- monoclinic BiNbTe₅ (space group Pm): PET-OMat-S (machine-learned potential) enthalpy of formation 0.04 eV per atom
- orthorhombic ZnMnTe₂ (space group Pmmm): DFT-PBE (remark: doubtful: it includes the strain energy of another functional's geometry) enthalpy of formation -0.12 eV per atom
- AlAsO4 (space group I-4): TPSS enthalpy of formation -2.01 eV per atom [experiment: AlAsO4 (P3121): formation enthalpy = -1431.1 kJ/mol (298.15 K)]
- CuAsH4 (space group Cmmm): rev-vdW-DF2 enthalpy of formation 0.51 eV per atom
- monoclinic ScBiFe₂O₆ (space group C2/m): DFT-r2SCAN (remark: doubtful: it includes the strain energy of another functional's geometry) enthalpy of formation -1.65 eV per atom
- monoclinic YScN₂ (space group C2/m): AM05 (remark: doubtful: it includes the strain energy of another functional's geometry) enthalpy of formation -1.79 eV per atom
- hexagonal Nb₄CdAlC₂ (space group P6̄m2): MACE-MPA-0 (machine-learned potential) enthalpy of formation -0.46 eV per atom
- rhombohedral Bi₄CrCo₃O₁₂ (space group R3): PBE+U enthalpy of formation -1.54 eV per atom